{"compound": "a free-standing (111) film of 5 cation layers cut from polar orthorhombic (Pca21) ZrO2", "system": "polar axis c, at -1.5% biaxial strain, with 1 × (OH⁻ added on the positive face and H⁺ added on the negative face) per 44 Å² cell", "method": "r²SCAN+rVV10", "remark": "not checked against measurements", "bulk-normalized polar displacement at the slab center (component along the bulk polarization) [%]": 102, "abs. IP polar displacement, cations vs. anions, film center [angstrom]": 0.241, "out-of-plane cation displacement relative to the anions at the slab centre (towards the positive face) [angstrom]": 0.189}